## Si(100)-(2×1), with one H on each dimer atom, reaction Si-H* + RuCpEt(CO)2 → Si-RuEt(CO)2* + CpH (RuCpEt(CO)2 = dicarbonyl(cyclopentadienyl)(ethyl)ruthenium), 1.18 nm² cell
rev-vdW-DF2//r2SCAN+rVV10 results
remark: r2SCAN+rVV10 missed its lab check on barriers
activation barrier from the adsorbed state: 1.76 eV
saddle-point energy relative to the isolated reactants: 1.28 eV

## amorphous SiO2 with 4.1 OH/nm², reaction O-H* + MoO2Br2 → O-MoOBr2(OH)*, slab cell with a surface area of 1.45 nm²
ωB97M-V//r2SCAN+rVV10 results
remark: r2SCAN+rVV10 missed its lab check on barriers; one patch of a glass that a learned potential made; the slab has a lower form
activation barrier from the adsorbed state: 0.82 eV
saddle-point energy relative to the isolated reactants: -0.04 eV